Calculated properties

r2SCAN predicts that Ru2VGa (space group P4/mmm) has a mean Bader atomic volume of ruthenium of 16.7 Å³, a mean Bader atomic volume of vanadium of 8.9 Å³ and a mean Bader atomic volume of gallium of 11.2 Å³.
r2SCAN gives Sr2NiIn2 (space group C2/m) a mean Bader atomic volume of strontium of 22.2 Å³, a mean Bader atomic volume of nickel of 23.9 Å³ and a mean Bader atomic volume of indium of 37.5 Å³.
r2SCAN predicts that Ti3AuO (space group No. 63) has a mean Bader atomic volume of titanium of 11.3 Å³, a mean Bader atomic volume of gold of 26.6 Å³ and a mean Bader atomic volume of oxygen of 10.1 Å³.
r2SCAN predicts that Ba3Ag2Au (space group No. 65) has a mean Bader atomic volume of barium of 29.2 Å³, a mean Bader atomic volume of silver of 36.8 Å³ and a mean Bader atomic volume of gold of 38.0 Å³.
r2SCAN predicts that Sc3Sn7 (space group No. 65) has a mean Bader atomic volume of scandium of 13.1 Å³ and a mean Bader atomic volume of tin of 28.3 Å³.
r2SCAN predicts that La3Ni2Rh2Si4 (space group Immm) has a mean Bader atomic volume of lanthanum of 20.8 Å³, a mean Bader atomic volume of nickel of 14.6 Å³, a mean Bader atomic volume of rhodium of 23.2 Å³ and a mean Bader atomic volume of silicon of 17.9 Å³.
r2SCAN predicts that La2Ru2Al (space group No. 71) has a mean Bader atomic volume of lanthanum of 22.4 Å³, a mean Bader atomic volume of ruthenium of 26.8 Å³ and a mean Bader atomic volume of aluminum of 11.3 Å³.
r2SCAN predicts that HfZn2Ge2 (space group No. 63) has a mean Bader atomic volume of hafnium of 14.3 Å³, a mean Bader atomic volume of zinc of 14.0 Å³ and a mean Bader atomic volume of germanium of 19.7 Å³.
r2SCAN gives Hf2Ni3AuAl2 (space group No. 156) a mean Bader atomic volume of hafnium of 13.6 Å³, a mean Bader atomic volume of nickel of 17.9 Å³, a mean Bader atomic volume of gold of 25.2 Å³ and a mean Bader atomic volume of aluminum of 7.7 Å³.
r²SCAN+rVV10 predicts that Pd(NO3)2·2H2O (space group No. 14) has a mean Bader atomic volume of palladium of 16.4 Å³, a mean Bader atomic volume of nitrogen of 5.1 Å³, a mean Bader atomic volume of hydrogen of 1.6 Å³ and a mean Bader atomic volume of oxygen of 14.1 Å³.
r2SCAN predicts that ScTaRu2 (space group No. 123) has a mean Bader atomic volume of scandium of 9.3 Å³, a mean Bader atomic volume of tantalum of 14.2 Å³ and a mean Bader atomic volume of ruthenium of 20.0 Å³.
r²SCAN+U gives NaMnPuCl6 (space group No. 163) a mean Bader atomic volume of sodium of 9.9 Å³, a mean Bader atomic volume of manganese of 11.4 Å³, a mean Bader atomic volume of plutonium of 20.5 Å³ and a mean Bader atomic volume of chlorine of 33.1 Å³.
r2SCAN predicts that Ba2PtSn6 (space group P-3m1) has a mean Bader atomic volume of barium of 28.1 Å³, a mean Bader atomic volume of platinum of 26.1 Å³ and a mean Bader atomic volume of tin of 30.2 Å³.
r2SCAN gives NiPt2 (space group No. 12) a mean Bader atomic volume of nickel of 10.0 Å³ and a mean Bader atomic volume of platinum of 16.0 Å³.
r2SCAN predicts that VWB2 (space group No. 26) has a mean Bader atomic volume of vanadium of 8.5 Å³, a mean Bader atomic volume of tungsten of 13.4 Å³ and a mean Bader atomic volume of boron of 8.4 Å³.
r2SCAN gives K3Gd(BH4)6 (space group P21/c) a mean Bader atomic volume of potassium of 21.9 Å³, a mean Bader atomic volume of gadolinium of 15.3 Å³, a mean Bader atomic volume of boron of 3.7 Å³ and a mean Bader atomic volume of hydrogen of 10.6 Å³.
r²SCAN+U predicts that CaAg2CoF6 (space group P21/c) has a mean Bader atomic volume of silver of 19.0 Å³, a mean Bader atomic volume of calcium of 11.3 Å³, a mean Bader atomic volume of cobalt of 9.0 Å³ and a mean Bader atomic volume of fluorine of 13.3 Å³.
r2SCAN gives Sr3Pd2Zn4 (space group No. 12) a mean Bader atomic volume of strontium of 20.3 Å³, a mean Bader atomic volume of palladium of 30.7 Å³ and a mean Bader atomic volume of zinc of 24.3 Å³.
r²SCAN+rVV10 gives La2PtSe (space group No. 166) a mean Bader atomic volume of lanthanum of 22.6 Å³, a mean Bader atomic volume of platinum of 33.6 Å³ and a mean Bader atomic volume of selenium of 34.0 Å³.
r2SCAN predicts that Sc4Ru2PtIn (space group R-3m) has a mean Bader atomic volume of scandium of 10.5 Å³, a mean Bader atomic volume of ruthenium of 25.3 Å³, a mean Bader atomic volume of platinum of 26.4 Å³ and a mean Bader atomic volume of indium of 24.0 Å³.
r2SCAN predicts that YWN3 (space group No. 63) has a mean Bader atomic volume of yttrium of 12.6 Å³, a mean Bader atomic volume of tungsten of 11.9 Å³ and a mean Bader atomic volume of nitrogen of 14.5 Å³.
r²SCAN+rVV10 gives C3H8AgN5O2 (space group P21) a mean Bader atomic volume of silver of 22.5 Å³, a mean Bader atomic volume of carbon of 7.5 Å³, a mean Bader atomic volume of oxygen of 16.1 Å³, a mean Bader atomic volume of nitrogen of 15.5 Å³ and a mean Bader atomic volume of hydrogen of 3.1 Å³.
r2SCAN predicts that Ca2Ni7P4 (space group Pmn21) has a mean Bader atomic volume of calcium of 11.9 Å³, a mean Bader atomic volume of nickel of 11.9 Å³ and a mean Bader atomic volume of phosphorus of 16.2 Å³.
r2SCAN predicts that ScCoAl2 (space group No. 62) has a mean Bader atomic volume of scandium of 11.5 Å³, a mean Bader atomic volume of cobalt of 28.2 Å³ and a mean Bader atomic volume of aluminum of 11.4 Å³.
r2SCAN gives Zr5MnRu4 (space group P4/mmm) a mean Bader atomic volume of zirconium of 13.8 Å³, a mean Bader atomic volume of manganese of 19.4 Å³ and a mean Bader atomic volume of ruthenium of 21.8 Å³.
r²SCAN+rVV10 predicts that Fr3PaTe8 (space group No. 121) has a mean Bader atomic volume of francium of 45.7 Å³, a mean Bader atomic volume of protactinium of 21.5 Å³ and a mean Bader atomic volume of tellurium of 47.8 Å³.
r2SCAN gives LiScPdAl (space group No. 216) a mean Bader atomic volume of lithium of 3.4 Å³, a mean Bader atomic volume of scandium of 11.7 Å³, a mean Bader atomic volume of palladium of 31.4 Å³ and a mean Bader atomic volume of aluminum of 17.5 Å³.
r2SCAN gives NaCa3PtO6 (space group No. 167) a mean Bader atomic volume of sodium of 7.5 Å³, a mean Bader atomic volume of calcium of 11.7 Å³, a mean Bader atomic volume of platinum of 11.3 Å³ and a mean Bader atomic volume of oxygen of 13.8 Å³.
r2SCAN gives PbInGaF6 (space group No. 149) a mean Bader atomic volume of lead of 23.7 Å³, a mean Bader atomic volume of indium of 31.3 Å³, a mean Bader atomic volume of gallium of 6.6 Å³ and a mean Bader atomic volume of fluorine of 16.7 Å³.
r2SCAN gives CoPd2 (space group C2/m) a mean Bader atomic volume of cobalt of 10.6 Å³ and a mean Bader atomic volume of palladium of 15.5 Å³.
r2SCAN predicts that Hf2Ga2Al (space group No. 12) has a mean Bader atomic volume of hafnium of 16.2 Å³, a mean Bader atomic volume of gallium of 22.1 Å³ and a mean Bader atomic volume of aluminum of 11.9 Å³.
r2SCAN gives Rh4BeSi2 (space group No. 123) a mean Bader atomic volume of rhodium of 17.2 Å³, a mean Bader atomic volume of beryllium of 2.1 Å³ and a mean Bader atomic volume of silicon of 9.2 Å³.